When C4H8I4Sn (P-421c) (at 6 GPa) is calculated with HSE06+D3(BJ), the computed VBM–CBM gap is 3.82 eV.
We ran vdW-DF3-opt1 on tetragonal Pb$_4$CdSe$_5$ (No. 139) ((110) plane strained biaxially by +2%, remaining dimensions unchanged) and found that its computed VBM–CBM gap is 0.41 eV.